Relaxed structures from a DFT study of these cases:
- an O vacancy with added H near the interface of Al-doped HfO2/SiO2 on Si(001)
- an O vacancy near the interface of Al-doped HfO2/SiO2 on Si(001)

They can include metastable forms and reference structures, such as a clean host or a free molecule. Learned potentials proposed many of the starting structures, and made any amorphous part.

A periodic cell (Al4H5Hf30O130Si122, charge -1), relaxed in r2SCAN:
291
Lattice="10.8885 0 0 0 10.8885 0 1.0586 -0.7859 38.2747" pbc="T T T"
O 3.016 2.81 0.13
Si 9.434 9.205 0.289
Si 1.993 1.569 0.398
Si 9.992 4.267 0.468
Si 1.26 6.521 0.52
Si 7.283 6.934 0.549
Si 6.491 0.778 0.554
Si 4.843 9.947 0.638
Si 4.14 3.862 0.652
Si 0.266 2.628 1.673
Si 0.143 8.15 1.74
Si 8.354 10.794 1.69
Si 3.03 -0.019 1.787
Si 5.681 2.599 1.846
Si 2.914 5.447 1.831
Si 8.446 5.383 1.841
Si 5.724 8.141 1.825
Si 9.755 1.291 3.032
Si 1.58 4.002 3.148
Si 7.059 4.007 3.139
Si 4.312 6.798 3.145
Si 1.591 9.49 3.061
Si 9.754 6.786 3.205
Si 7.095 9.454 3.21
Si 4.302 1.319 3.256
Si 0.237 -0.038 4.439
Si 5.7 -0.059 4.543
Si 8.437 2.658 4.472
Si 0.243 5.392 4.51
Si 5.685 5.402 4.477
Si 2.942 8.154 4.485
Si 2.938 2.694 4.559
Si 8.413 8.113 4.586
Si 1.57 1.311 5.872
Si 7.067 1.327 5.862
Si 9.763 4.035 5.869
Si 4.332 4.063 5.865
Si 7.024 6.746 5.897
Si 1.611 6.767 5.854
Si 4.307 9.484 5.885
Si 9.797 9.503 5.863
Si 2.949 -0.034 7.243
Si 8.427 -0.03 7.213
Si 0.233 2.684 7.242
Si 5.696 2.697 7.214
Si 2.982 5.425 7.218
Si 8.403 5.393 7.248
Si 0.25 8.128 7.217
Si 5.665 8.121 7.249
Si 4.333 1.343 8.586
Si 9.757 1.321 8.599
Si 7.036 4.041 8.61
Si 1.624 4.062 8.573
Si 4.312 6.763 8.617
Si 9.775 6.782 8.596
Si 1.582 9.484 8.598
Si 7.057 9.51 8.572
Si 5.716 -0.007 9.944
Si 0.278 5.424 9.942
Si 8.407 8.163 9.948
Si 11.103 -0.046 9.961
Si 2.974 2.706 9.951
Si 8.396 2.67 9.956
Si 5.684 5.411 9.972
Si 2.939 8.13 9.951
Si 9.795 4.034 11.25
Si 4.324 9.507 11.244
Si 1.592 1.327 11.277
Si 4.332 4.051 11.346
Si 7.044 6.81 11.302
Si 7.064 1.332 11.375
Si 1.604 6.788 11.36
Si 9.733 9.517 11.369
Si 2.985 -0.022 12.594
Si 11.112 2.667 12.641
Si 8.48 5.441 12.566
Si 5.637 8.174 12.643
Si 5.71 2.71 12.727
Si 2.995 5.428 12.712
Si 11.102 8.156 12.711
Si 8.389 -0.022 12.805
Si 4.31 1.315 14.02
Si 1.57 4.06 13.968
Si 7.119 4.156 13.97
Si 1.649 9.514 13.983
Si 9.788 1.361 14.149
Si 4.35 6.8 14.089
Si 9.751 6.766 14.052
Si 6.937 9.502 14.109
Si 6.249 5.945 15.221
Si 7.909 7.675 15.187
Si 0.637 0.245 15.336
Si 2.765 2.539 15.271
Si 5.263 -0.307 15.448
Si 8.669 3.082 15.355
Si 10.976 5.221 15.368
Si 3.076 8.291 15.407
O 1.681 1.414 15.799
O 9.823 4.135 15.828
O 4.192 9.417 15.85
H 3.404 3.165 16.452
O 0.929 5.738 16.603
H 8.201 8.024 16.593
O 7.888 2.653 16.73
O 2.358 7.671 16.687
O 11.187 10.374 16.745
O 6.081 5.487 16.785
O 5.619 0.388 16.878
Si 1.211 6.987 17.779
O 9.793 1.35 17.894
O 10.412 7.262 17.852
Si 10.541 -0.056 18.144
Si 8.376 2.063 18.154
O 4.03 4.957 18.268
Si 5.521 5.557 18.282
Si 5.941 0.187 18.454
O 9.493 9.695 18.585
O 7.297 1.025 18.71
H 1.493 8.156 18.699
O 6.218 9.52 18.756
O 5.516 7.053 18.88
Si 9.582 8.103 18.92
O 1.662 5.844 18.953
O 8.044 7.611 19.006
O 8.559 3.184 19.311
O 6.4 4.619 19.252
O 0.71 0.192 19.364
Si 2.926 5.024 19.441
O 4.817 0.74 19.486
Si 6.577 8.122 19.464
O 2.551 3.48 19.887
Si 7.552 4.073 20.2
O 10.213 8.007 20.425
O 8.459 5.306 20.783
O 3.624 5.686 20.776
Si 11.18 0.53 20.887
O 9.557 0.825 20.884
O 6.52 8.215 21.079
O 6.849 0.148 21.313
O 0.985 1.899 21.398
Si 2.217 2.948 21.364
O 6.858 3.254 21.442
Hf 4.899 0.735 21.46
Si 8.328 0.424 21.819
O 0.621 10.193 21.893
O 3.478 2.204 22.104
O 1.878 7.805 22.125
Si 8.941 5.781 22.228
Hf 10.797 8.339 22.208
O 3.834 10.182 22.157
O 1.823 4.25 22.269
O 10.544 5.818 22.527
Hf 3.009 6.289 22.51
Al 7.426 8.579 22.476
O 8.779 9.849 22.546
O 8.69 7.34 22.66
O 8.219 1.383 23.146
O 8.161 4.791 23.268
O 5.506 1.419 23.383
Hf 6.863 2.938 23.416
O 4.169 7.597 23.447
Al 0.655 4.723 23.509
Hf 2.818 9.312 23.561
O 6.82 8.973 24.078
O 1.882 5.808 24.242
O 0.755 8.709 24.214
Hf 3.812 2.031 24.426
O 5.121 3.742 24.369
O 10.404 3.836 24.516
Hf 8.599 -0.246 24.636
O 2.581 0.337 24.565
O 10.331 0.67 24.666
O 2.171 3.218 24.845
Hf 5.495 7.91 25.225
Hf 8.681 5.125 25.263
O 6.905 6.161 25.282
Hf 11.25 2.184 25.441
O 7.569 3.39 25.369
O 3.884 9.239 25.371
O 10.211 6.28 25.694
O 7.566 0.818 25.814
O 4.283 6.232 25.829
Hf 11.018 8.126 26.009
O 9.293 9.294 25.984
Hf 5.664 4.702 26.147
Hf 2.469 5.12 26.07
O 4.306 1.397 26.321
Hf 2.94 -0.202 26.643
O 1.506 1.369 26.882
O 3.889 3.985 26.968
O 1.49 6.716 27.025
O 6.289 8.478 27.011
Hf 8.056 2.199 27.146
O 10.05 2.258 27.136
O 0.938 4.199 27.118
O 1.439 9.278 27.104
O 8.661 4.676 27.342
O 6.264 3.195 27.561
O 9.918 7.608 27.812
O 6.118 5.829 27.894
Hf 10.425 5.626 27.985
Hf 8.67 9.22 27.989
O 3.844 9.032 28.194
O 7.949 0.32 28.294
Hf 4.407 2.382 28.283
O 3.119 0.724 28.543
Hf 0.957 2.556 28.508
Hf 2.053 7.944 28.636
Hf 5.605 7.648 28.716
O 3.612 6.58 29.014
O 10.183 9.909 29.047
O 2.731 3.29 29.198
Hf 7.102 4.673 29.18
O 7.618 8.222 29.338
O 7.965 2.786 29.409
O 5.435 0.888 29.45
O 10.821 4.061 29.466
O 11.628 6.577 29.598
O 5.215 3.853 29.808
O 8.915 5.728 29.782
Hf 3.873 -0.586 29.877
Hf 7.407 1.028 30.045
O 1.877 9.444 30.1
Hf 3.592 4.976 30.198
O 11.692 1.457 30.277
O 6.448 6.281 30.447
O 5.053 8.66 30.468
Hf 10.94 -0.472 30.728
Al 8.076 7.065 30.736
Hf 10.917 5.336 31.031
O 8.917 0.158 31.115
O 1.959 4.846 31.441
O 3.817 -0.065 31.767
O 6.565 0.31 31.813
O 4.043 6.111 31.795
Al 1.217 2.162 31.886
O 9.463 6.599 32.049
O 7.482 8.238 31.991
Hf 5.428 7.605 32.243
O 10.09 9.149 32.236
O 10.881 3.434 32.34
O 0.93 7.059 32.527
Si 5.147 0.007 32.641
O 11.471 0.626 32.621
O 2.749 2.469 32.632
Hf 7.97 10.014 32.733
Si 10.374 7.684 32.905
O 7.279 3.443 33.124
Hf 2.552 6.012 33.229
O 6.277 6.052 33.212
O 5.659 9.474 33.226
O 3.521 7.993 33.335
O 5.108 1.377 33.476
O 4.689 3.922 33.524
O 9.161 1.401 33.581
Si 3.938 2.483 33.705
Si 6.193 4.554 33.74
Si 10.691 0.918 34.019
Si 10.959 3.7 34.006
Si 8.297 2.712 34.184
O 1.065 4.905 34.194
O 9.424 3.839 34.541
O 10.113 7.96 34.503
O 11.413 2.236 34.63
O 7.615 -0.478 34.667
O 3.47 -0.442 34.66
Si 3.214 8.852 34.692
O 10.669 -0.365 34.977
O 3.477 5.858 34.988
O 1.634 8.613 34.973
O 3.51 2.114 35.239
O 6.623 4.578 35.286
O 7.489 2.047 35.403
Si 11.025 8.99 35.429
Si 7.081 0.519 35.828
Si 3.882 0.635 35.838
O 4.062 8.22 35.911
O 5.473 0.461 36.136
Si 3.92 6.644 36.308
Si 6.395 4.96 36.815
O 5.325 6.157 36.931
O 10.882 8.896 37.024
O 2.922 0.257 37.104
O 7.856 0.236 37.222
H 10.393 2.931 37.527
O 7.777 5.443 37.466
O 2.824 6.535 37.476
H 5.619 8.844 37.497
O 5.875 3.641 37.563
O 1.276 4.593 38.249
O 9.404 7.249 38.257

A periodic cell (Al4H5Hf30O130Si122, charge +1), relaxed in r2SCAN:
291
Lattice="10.8885 0 0 0 10.8885 0 1.0586 -0.7859 38.2747" pbc="T T T"
O 2.987 2.786 0.122
Si 9.409 9.184 0.29
Si 1.962 1.547 0.397
Si 9.963 4.245 0.454
Si 1.229 6.495 0.521
Si 7.264 6.914 0.545
Si 6.471 0.763 0.567
Si 4.108 3.841 0.646
Si 4.825 9.931 0.63
Si 0.234 2.606 1.661
Si 0.113 8.126 1.736
Si 8.33 10.77 1.692
Si 5.65 2.583 1.841
Si 2.883 5.422 1.826
Si 8.423 5.36 1.832
Si 5.697 8.118 1.812
Si 3.003 10.844 1.774
Si 9.729 1.269 3.023
Si 1.564 9.467 3.047
Si 1.548 3.976 3.135
Si 7.031 3.988 3.127
Si 4.284 6.776 3.131
Si 4.271 1.296 3.242
Si 9.725 6.761 3.196
Si 7.066 9.427 3.199
Si 0.209 -0.063 4.423
Si 5.669 -0.085 4.524
Si 8.406 2.634 4.455
Si 2.906 2.668 4.543
Si 0.212 5.365 4.494
Si 5.655 5.379 4.461
Si 2.912 8.13 4.468
Si 8.382 8.085 4.573
Si 7.035 1.301 5.84
Si 4.3 4.037 5.844
Si 9.731 4.01 5.849
Si 1.579 6.741 5.831
Si 9.766 9.476 5.842
Si 1.54 1.286 5.854
Si 6.993 6.72 5.88
Si 4.276 9.46 5.864
Si 2.918 -0.06 7.22
Si 8.393 -0.057 7.187
Si 0.199 2.658 7.217
Si 5.661 2.665 7.188
Si 2.948 5.4 7.19
Si 8.37 5.364 7.225
Si 0.216 8.098 7.192
Si 5.632 8.096 7.225
Si 1.588 4.039 8.542
Si 7.02 9.486 8.543
Si 4.299 1.316 8.565
Si 9.726 1.292 8.568
Si 7.003 4.008 8.576
Si 4.277 6.738 8.585
Si 9.738 6.754 8.572
Si 1.551 9.454 8.565
Si 11.072 -0.078 9.921
Si 5.679 -0.039 9.92
Si 8.36 2.637 9.92
Si 2.933 2.684 9.918
Si 5.646 5.377 9.928
Si 11.133 5.398 9.914
Si 2.907 8.104 9.919
Si 8.365 8.136 9.917
Si 1.557 1.295 11.235
Si 9.759 4.001 11.208
Si 4.285 9.475 11.223
Si 7.031 1.301 11.34
Si 4.293 4.028 11.307
Si 1.573 6.767 11.326
Si 6.993 6.775 11.255
Si 9.699 9.491 11.324
Si 8.43 5.407 12.504
Si 2.953 -0.036 12.564
Si 11.062 2.616 12.593
Si 5.585 8.119 12.615
Si 5.671 2.684 12.676
Si 2.965 5.412 12.676
Si 11.072 8.139 12.669
Si 8.36 -0.057 12.76
Si 1.553 3.999 13.888
Si 7.059 4.141 13.908
Si 1.587 9.529 13.95
Si 4.295 1.292 13.991
Si 9.7 6.743 13.975
Si 6.923 9.436 14.042
Si 9.738 1.326 14.122
Si 4.3 6.763 14.105
Si 2.749 2.518 15.232
Si 10.894 5.134 15.201
Si 6.221 5.905 15.215
Si 7.882 7.631 15.166
Si 0.597 0.256 15.334
Si 8.589 3.051 15.281
Si 3.037 8.339 15.343
Si 5.279 10.525 15.356
O 1.665 1.409 15.795
O 9.764 4.09 15.761
O 4.157 9.43 15.848
H 3.374 3.166 16.417
O 0.811 5.651 16.519
H 8.212 7.984 16.568
O 7.804 2.682 16.679
O 2.256 7.829 16.697
O 5.757 0.268 16.802
O 6.115 5.409 16.784
O 11.166 10.441 16.788
Si 1.167 6.905 17.454
O 9.762 1.472 17.846
O 10.68 7.678 17.806
Si 8.34 2.17 18.107
Si 10.517 0.09 18.152
O 3.991 5.154 18.225
Si 6.119 0.088 18.346
Si 5.549 5.571 18.269
O 7.285 1.113 18.708
O 9.483 9.849 18.672
O 5.697 7.072 18.838
O 6.442 9.5 18.812
H 4.085 1.026 18.854
O 1.758 6.374 18.86
O 8.261 7.597 18.986
Si 9.726 8.268 18.956
O 4.802 0.563 19.303
O 8.523 3.29 19.252
O 6.298 4.593 19.308
O 0.67 0.385 19.38
Si 2.876 5.338 19.374
Si 6.784 8.068 19.478
O 2.189 3.888 19.688
Si 7.519 4.103 20.218
O 10.416 8.12 20.412
O 3.567 5.913 20.723
O 8.42 5.333 20.81
Si 11.111 0.751 20.9
O 9.478 0.967 20.95
Si 2.211 3.102 21.1
O 6.725 8.128 21.088
O 6.782 0.206 21.249
O 3.521 2.184 21.22
O 0.899 2.155 21.344
O 6.874 3.239 21.448
Hf 4.842 0.748 21.56
Si 8.246 0.433 21.831
O 11.491 10.417 21.895
Si 9.081 5.647 22.243
O 1.872 7.886 22.19
Hf 10.865 8.578 22.232
O 3.818 10.171 22.21
O 2.131 4.237 22.281
O 10.635 5.353 22.473
Hf 2.966 6.317 22.535
Al 7.599 8.427 22.521
O 8.775 9.844 22.49
O 8.968 7.264 22.669
O 8.03 1.3 23.21
O 8.15 4.77 23.285
O 5.22 1.544 23.391
Hf 6.802 2.983 23.424
O 4.17 7.556 23.514
Al 0.833 4.406 23.562
Hf 2.874 9.333 23.699
O 6.926 8.879 24.089
O 5.13 3.815 24.337
O 1.861 5.749 24.271
O 0.794 8.789 24.258
O 10.249 0.585 24.644
O 10.365 3.749 24.599
Hf 8.487 -0.304 24.682
O 2.708 0.349 24.673
O 1.974 3.16 24.663
Hf 3.802 2.167 24.865
Hf 8.742 5.039 25.27
O 6.914 6.115 25.293
Hf 5.54 7.836 25.265
O 7.519 3.354 25.386
Hf 11.172 2.067 25.468
O 3.932 9.182 25.456
O 10.188 6.279 25.748
O 7.541 0.789 25.89
O 4.285 6.197 25.938
Hf 11.002 8.127 26.041
O 9.27 9.275 26.026
Hf 2.447 5.17 26.091
Hf 5.697 4.683 26.166
O 4.457 1.221 26.515
O 3.834 3.69 26.599
Hf 2.977 -0.275 26.758
O 1.624 1.436 26.834
O 1.517 6.749 27.023
O 6.278 8.441 27.03
O 0.94 4.222 27.137
O 1.418 9.286 27.145
Hf 8.051 2.188 27.213
O 10.066 2.169 27.197
O 8.671 4.599 27.348
O 6.237 3.193 27.593
O 6.1 5.8 27.916
O 9.969 7.624 27.864
Hf 10.41 5.61 28.022
Hf 8.7 9.233 28.047
O 3.823 9.053 28.231
O 7.922 0.314 28.352
Hf 4.431 2.329 28.375
Hf 0.997 2.554 28.52
O 3.052 0.733 28.648
Hf 2.031 7.931 28.684
Hf 5.607 7.637 28.755
O 3.611 6.571 29.026
O 2.776 3.368 29.108
O 10.206 9.958 29.064
Hf 7.094 4.661 29.214
O 7.952 2.772 29.429
O 7.627 8.212 29.357
O 5.408 0.883 29.516
O 10.839 4.043 29.481
O 11.644 6.544 29.611
O 5.216 3.831 29.848
O 8.91 5.715 29.774
Hf 3.839 -0.604 29.96
Hf 7.402 1.021 30.11
O 1.866 9.422 30.15
Hf 3.607 4.988 30.249
O 11.716 1.483 30.302
O 6.446 6.271 30.448
O 5.044 8.648 30.494
Hf 10.94 -0.45 30.772
Al 8.077 7.055 30.763
O 8.918 0.159 31.146
Hf 10.93 5.31 31.068
O 1.974 4.815 31.456
O 3.813 -0.095 31.839
O 4.038 6.132 31.82
O 6.558 0.283 31.854
Al 1.21 2.174 31.924
O 9.463 6.589 32.044
O 7.478 8.231 32.011
O 10.098 9.135 32.232
Hf 5.425 7.614 32.295
O 10.872 3.449 32.364
O 0.923 7.026 32.527
O 11.454 0.636 32.64
O 2.754 2.456 32.64
Si 5.146 -0.003 32.71
Hf 7.972 10 32.779
Si 10.377 7.672 32.909
O 7.27 3.443 33.133
O 6.278 6.047 33.213
Hf 2.557 6.006 33.271
O 5.671 9.462 33.28
O 3.517 7.994 33.362
O 5.12 1.392 33.497
O 4.672 3.931 33.519
O 9.149 1.411 33.598
Si 3.936 2.486 33.723
Si 6.182 4.551 33.749
Si 10.673 0.923 34.045
Si 10.946 3.707 34.041
Si 8.283 2.718 34.206
O 1.063 4.905 34.218
O 10.103 7.955 34.499
O 11.405 2.24 34.647
O 9.41 3.848 34.562
O 7.612 -0.472 34.692
O 3.482 -0.439 34.664
Si 3.202 8.858 34.717
O 10.642 -0.371 34.982
O 3.487 5.858 35.009
O 1.617 8.624 34.966
O 3.501 2.115 35.252
O 6.599 4.575 35.292
O 7.477 2.052 35.422
Si 11.009 8.986 35.438
Si 7.071 0.526 35.856
Si 3.872 0.637 35.857
O 4.038 8.222 35.939
O 5.463 0.465 36.152
Si 3.913 6.645 36.338
Si 6.374 4.947 36.827
O 5.321 6.161 36.95
O 10.866 8.882 37.028
O 2.893 0.239 37.098
O 7.851 0.237 37.24
H 10.362 2.911 37.513
O 7.765 5.408 37.468
O 2.804 6.519 37.486
H 5.62 8.839 37.484
O 5.835 3.627 37.556
O 1.249 4.572 38.235
O 9.379 7.232 38.246

A periodic cell (Al4H5Hf30O130Si122, charge +1), relaxed in r2SCAN:
291
Lattice="10.8885 0 0 0 10.8885 0 1.0586 -0.7859 38.2747" pbc="T T T"
O 2.978 2.787 0.129
Si 9.402 9.183 0.289
Si 1.956 1.545 0.394
Si 9.953 4.241 0.455
Si 1.22 6.492 0.521
Si 7.257 6.913 0.546
Si 6.463 0.76 0.569
Si 4.816 9.928 0.633
Si 4.101 3.839 0.653
Si 0.224 2.601 1.661
Si 0.102 8.121 1.738
Si 8.32 10.765 1.696
Si 5.64 2.576 1.848
Si 2.872 5.418 1.83
Si 8.412 5.356 1.835
Si 5.687 8.114 1.814
Si 2.993 10.84 1.775
Si 9.717 1.265 3.025
Si 1.552 9.463 3.049
Si 1.535 3.97 3.138
Si 7.019 3.984 3.131
Si 4.272 6.773 3.134
Si 4.258 1.289 3.247
Si 9.714 6.757 3.2
Si 7.054 9.422 3.203
Si 0.195 -0.069 4.426
Si 5.655 -0.092 4.53
Si 8.392 2.628 4.459
Si 2.891 2.661 4.548
Si 0.198 5.358 4.498
Si 5.641 5.373 4.465
Si 2.898 8.124 4.472
Si 8.369 8.079 4.578
Si 7.02 1.296 5.845
Si 4.285 4.031 5.848
Si 1.565 6.734 5.835
Si 9.752 9.471 5.846
Si 1.524 1.278 5.86
Si 9.716 4.003 5.854
Si 6.978 6.714 5.885
Si 4.26 9.453 5.871
Si 2.899 -0.069 7.227
Si 8.376 -0.064 7.191
Si 11.069 2.649 7.223
Si 5.644 2.659 7.194
Si 2.932 5.392 7.196
Si 8.352 5.356 7.231
Si 0.2 8.091 7.197
Si 5.615 8.087 7.231
Si 1.571 4.029 8.546
Si 7.002 9.479 8.548
Si 4.28 1.307 8.569
Si 9.705 1.283 8.576
Si 6.982 4.003 8.585
Si 4.26 6.729 8.595
Si 9.721 6.747 8.575
Si 1.533 9.442 8.575
Si 11.05 -0.091 9.928
Si 5.657 -0.049 9.926
Si 8.334 2.626 9.928
Si 2.914 2.673 9.922
Si 5.626 5.37 9.944
Si 11.116 5.389 9.914
Si 2.89 8.093 9.932
Si 8.344 8.126 9.921
Si 1.54 1.28 11.238
Si 9.736 3.996 11.204
Si 4.27 9.464 11.237
Si 4.271 4.014 11.318
Si 1.557 6.748 11.335
Si 6.972 6.776 11.27
Si 9.674 9.478 11.332
Si 6.999 1.292 11.351
Si 8.411 5.4 12.506
Si 2.938 -0.045 12.576
Si 11.04 2.608 12.58
Si 5.569 8.12 12.644
Si 5.635 2.668 12.698
Si 2.944 5.391 12.694
Si 11.049 8.12 12.669
Si 8.32 -0.077 12.765
Si 1.525 3.97 13.898
Si 7.035 4.138 13.905
Si 1.575 9.5 13.946
Si 4.261 1.275 14.028
Si 9.681 6.73 13.982
Si 9.7 1.325 14.094
Si 4.285 6.744 14.12
Si 6.888 9.448 14.09
Si 10.867 5.109 15.203
Si 6.22 5.903 15.227
Si 7.873 7.633 15.174
Si 0.55 0.238 15.279
Si 2.695 2.484 15.266
Si 8.557 3.042 15.273
Si 3.018 8.311 15.358
Si 5.238 10.534 15.438
O 1.604 1.367 15.843
O 9.736 4.067 15.771
O 4.124 9.404 15.867
H 3.297 3.139 16.456
O 0.797 5.605 16.523
H 8.22 7.962 16.578
O 7.754 2.66 16.654
O 2.24 7.792 16.713
O 11.037 10.388 16.724
O 6.155 5.415 16.8
O 5.644 0.288 16.879
Si 1.171 6.843 17.468
O 10.689 7.632 17.826
O 9.617 1.391 17.875
Si 10.358 0.013 18.054
Si 8.209 2.172 18.114
O 4.029 5.162 18.222
Si 5.578 5.617 18.278
Si 5.947 0.123 18.462
O 6.554 9.545 18.741
O 7.12 1.206 18.756
O 5.682 7.138 18.8
O 9.572 9.777 18.843
O 1.76 6.288 18.865
H 1.5 0.852 18.953
O 8.259 7.563 18.994
Si 9.75 8.151 19.018
O 8.516 3.314 19.21
O 0.686 0.428 19.272
O 6.339 4.694 19.354
Si 2.923 5.298 19.381
Si 6.786 8.122 19.446
O 4.727 0.44 19.467
O 2.299 3.815 19.702
Si 7.558 4.135 20.225
O 10.454 7.943 20.447
O 3.598 5.884 20.731
O 8.517 5.325 20.81
O 9.518 0.962 20.901
Si 11.118 0.735 20.956
O 6.723 8.173 21.059
Si 2.279 3.118 21.161
O 6.833 0.19 21.3
O 0.981 2.102 21.274
O 6.921 3.258 21.442
Hf 4.854 0.714 21.452
O 3.576 2.259 21.483
Si 8.291 0.447 21.841
O 0.624 10.325 21.779
O 1.916 7.872 22.202
O 3.819 10.173 22.216
O 2.047 4.293 22.262
Si 9.086 5.702 22.265
Hf 10.877 8.47 22.265
Hf 3.024 6.32 22.549
Al 7.581 8.498 22.498
O 8.833 9.862 22.485
O 10.654 5.53 22.567
O 8.927 7.316 22.665
O 8.141 1.347 23.195
O 8.171 4.804 23.285
O 5.315 1.529 23.42
Hf 6.807 2.967 23.415
O 4.227 7.565 23.514
Al 0.837 4.487 23.6
Hf 2.914 9.333 23.697
O 6.946 8.928 24.084
O 0.791 8.783 24.241
O 5.144 3.851 24.32
O 1.927 5.779 24.29
O 10.324 0.601 24.62
O 10.389 3.763 24.581
Hf 8.554 -0.278 24.67
O 2.72 0.351 24.664
O 2.022 3.183 24.656
Hf 3.86 2.155 24.803
Hf 8.76 5.056 25.265
O 6.947 6.144 25.299
Hf 5.589 7.861 25.271
O 7.529 3.376 25.378
Hf 11.226 2.091 25.459
O 3.975 9.198 25.456
O 10.227 6.283 25.719
O 7.601 0.815 25.871
O 4.323 6.224 25.951
Hf 11.022 8.131 26.046
O 9.305 9.297 26.017
Hf 2.498 5.174 26.108
Hf 5.728 4.692 26.159
O 4.479 1.237 26.488
O 3.88 3.709 26.615
Hf 3.006 -0.26 26.745
O 1.645 1.435 26.838
O 1.526 6.743 27.039
O 6.343 8.462 27.043
O 0.97 4.218 27.12
O 1.454 9.283 27.135
Hf 8.088 2.206 27.206
O 10.1 2.18 27.184
O 8.706 4.604 27.34
O 6.272 3.204 27.594
O 9.954 7.614 27.835
O 6.136 5.809 27.914
Hf 10.445 5.613 28.011
Hf 8.693 9.228 28.031
O 3.86 9.051 28.228
O 7.948 0.323 28.339
Hf 4.457 2.34 28.357
Hf 1.02 2.556 28.514
O 3.087 0.737 28.635
Hf 2.065 7.935 28.683
Hf 5.636 7.641 28.757
O 3.634 6.566 29.024
O 2.799 3.369 29.105
O 10.21 9.932 29.059
Hf 7.118 4.664 29.215
O 7.985 2.778 29.428
O 7.645 8.216 29.37
O 5.435 0.886 29.503
O 10.868 4.055 29.469
O 11.652 6.566 29.609
O 5.24 3.832 29.844
O 8.93 5.715 29.78
Hf 3.869 -0.598 29.949
Hf 7.425 1.026 30.099
O 1.891 9.431 30.138
Hf 3.63 4.986 30.249
O 0.839 1.479 30.291
O 6.463 6.272 30.452
O 5.063 8.648 30.495
Hf 10.951 -0.458 30.758
Al 8.095 7.055 30.769
O 8.934 0.157 31.139
Hf 10.945 5.321 31.06
O 1.988 4.824 31.448
O 3.832 -0.087 31.828
O 6.576 0.292 31.849
O 4.053 6.136 31.82
Al 1.217 2.17 31.913
O 9.477 6.589 32.048
O 7.493 8.231 32.019
O 10.112 9.137 32.23
Hf 5.44 7.617 32.297
O 10.884 3.449 32.352
O 0.938 7.033 32.527
O 11.462 0.634 32.632
O 2.76 2.454 32.632
Si 5.163 0.004 32.7
Hf 7.985 10.005 32.775
Si 10.39 7.675 32.91
O 7.274 3.442 33.136
O 6.287 6.048 33.22
Hf 2.569 6.007 33.266
O 5.683 9.469 33.275
O 3.529 7.994 33.366
O 5.128 1.395 33.495
O 4.674 3.933 33.511
O 9.157 1.408 33.592
Si 3.94 2.486 33.716
Si 6.185 4.55 33.75
Si 10.683 0.922 34.036
Si 10.955 3.707 34.028
Si 8.292 2.716 34.202
O 1.071 4.906 34.208
O 10.111 7.957 34.499
O 11.413 2.24 34.637
O 9.42 3.847 34.552
O 7.621 -0.47 34.692
O 3.489 -0.441 34.664
Si 3.209 8.857 34.72
O 10.653 -0.368 34.98
O 3.489 5.856 35.01
O 1.625 8.625 34.974
O 3.505 2.116 35.245
O 6.589 4.568 35.297
O 7.492 2.052 35.425
Si 11.015 8.988 35.438
Si 7.078 0.527 35.854
Si 3.877 0.639 35.853
O 4.041 8.219 35.944
O 5.468 0.47 36.151
Si 3.91 6.642 36.341
Si 6.368 4.942 36.831
O 5.314 6.153 36.962
O 10.863 8.883 37.029
O 2.897 0.241 37.094
O 7.849 0.235 37.244
H 10.351 2.908 37.515
O 7.76 5.407 37.469
O 2.796 6.516 37.487
H 5.61 8.836 37.487
O 5.836 3.622 37.566
O 1.239 4.568 38.238
O 9.371 7.231 38.249
